{"compound": "α-quartz SiO2(0001) with a geminal silanol density of 9.7 nm⁻²", "system": "surface O atom (bonded to H and Si, and to Al of the adsorbate; donating an H bond to O; 0.1 Å above the adsorbate-free surface's top heavy atom) beside intact adsorbed AlEt3, coverage 0.70 per nm²", "method": "HSE06 ΔSCF on r2SCAN+rVV10 geometries", "remark": "its lab check passed, but had no case like this", "EB(O 1s) (adsorbate-free surface E_vac = 0, calibrated to one experimental line) [eV]": 539.00, "O 1s CLS relative to the substrate component [eV]": 1.02}
{"compound": "OH-terminated m-ZrO2(-111) (4.5 bridging OH nm⁻²)", "method": "HSE06 ΔSCF on r2SCAN+rVV10 geometries", "remark": "its lab check passed, but had no case like this", "bulk-like O 1s binding energy at about 5 Å depth (vacuum-level reference, calibrated using one measured line) [eV]": 534.63}
{"compound": "amorphous Al2O3 with 7.2 OH groups/nm²", "system": "surface O atom (bonded to 2 H and Al; 0.1 Å below the adsorbate-free surface's top heavy atom) beside reacted HCl (split into Cl (on Al) and H (on O)), coverage 0.90 per nm²", "method": "r2SCAN ΔSCF on r2SCAN+rVV10 geometries", "remark": "its lab check passed, but had no case like this; one small patch, and a learned potential made the glass; the surface is metastable, as it has a lower form; other products may be lower", "EB(O 1s) (adsorbate-free surface E_vac = 0, calibrated to one experimental line) [eV]": 540.70, "O 1s CLS relative to the substrate component [eV]": 4.67, "O 1s initial-state shift vs. the substrate line [eV]": 2.97, "final-state contribution to the O 1s core-level shift relative to the substrate peak [eV]": 1.70}
{"compound": "hydroxylated monoclinic HfO2 (-111) facet with 2.3 terminal OH and 2.3 μ-OH groups per nm²", "system": "O atom (bonded to H and C; donating an H bond to O) of intact adsorbed HCOOH, coverage 0.76 per nm²", "method": "HSE06 ΔSCF on r2SCAN+rVV10 geometries", "remark": "its lab check passed, but had no case like this; at best metastable, as a reacted form is lower", "EB(O 1s) (adsorbate-free surface E_vac = 0, calibrated to one experimental line) [eV]": 539.04, "O 1s CLS relative to the substrate component [eV]": 3.85}
{"compound": "bare h-La2O3(0001)", "system": "surface O atom (bonded to 3 La, and to Hf of the adsorbate; 0.5 Å above the adsorbate-free surface's top heavy atom) beside the adsorbed product of the step Hf(NMe2)4 → Hf(NMe2)3* + NMe2*, coverage 0.83 per nm²", "method": "PBEsol ΔSCF on r2SCAN+rVV10 geometries", "remark": "its lab check passed, but had no case like this; the product may have lower forms; a little less sure, as it converged slowly", "EB(O 1s) (adsorbate-free surface E_vac = 0, calibrated to one experimental line) [eV]": 533.60}
{"compound": "bare Mo(110)", "system": "O atom (in C5O5W; bonded to C, and to Mo of the surface) of the adsorbed product of the step W(CO)6 → W(CO)5* + CO*, coverage 0.89 per nm²", "method": "PBEsol ΔSCF on r2SCAN+rVV10 geometries", "remark": "its lab check passed, but had no case like this; the product may have lower forms", "Fermi-referenced O 1s XPS binding energy calibrated to a single measured peak [eV]": 530.93}
{"compound": "hydroxylated (0001) surface of wurtzite ZnO with 5.6 bridging OH groups per nm²", "system": "surface O atom (bonded to 4 Zn; 2.1 Å below the surface's top heavy atom; one of 6 alike)", "method": "r2SCAN ΔSCF on r2SCAN+rVV10 geometries", "remark": "the slab has an unscreened polarization field", "binding energy Eb of the oxygen 1s level with respect to the vacuum level on a scale anchored to one measured peak [eV]": 533.06, "final-state contribution to the O 1s core-level shift relative to the substrate peak [eV]": 0.19}
{"compound": "chlorinated rutile TiO2(110), with 2.6 terminal Cl and 2.6 bridging Cl per nm²", "system": "surface O atom (bonded to 2 Ti; 1.2 Å below the surface's top heavy atom; one of 3 alike)", "method": "r2SCAN ΔSCF on r2SCAN+rVV10 geometries", "remark": "its lab check passed, but had no case like this", "binding energy Eb of the oxygen 1s level with respect to the vacuum level on a scale anchored to one measured peak [eV]": 536.30, "O 1s CLS relative to the substrate component [eV]": -0.28, "O 1s initial-state shift vs. the substrate line [eV]": -0.27, "final-state contribution to the O 1s core-level shift relative to the substrate peak [eV]": -0.01}
{"compound": "bare amorphous InGaZnO4", "system": "O atom (bonded to Ru) of intact adsorbed RuO4, coverage 0.86 per nm²", "method": "PBEsol ΔSCF on r2SCAN+rVV10 geometries", "remark": "its lab check passed, but had no case like this; one small patch, and a learned potential made the glass; less sure, as electrons probably drifted into a level that the hole pulls down", "EB(O 1s) (adsorbate-free surface E_vac = 0, calibrated to one experimental line) [eV]": 537.12, "O 1s CLS relative to the substrate component [eV]": 1.03}